First-principles data

formula & space group & method & magnetic moment per atom [Bohr magnetons per atom] \\
\hline
trigonal ScVO$_4$ & P3$_1$12, No. 151 & r²SCAN & 0.00 \\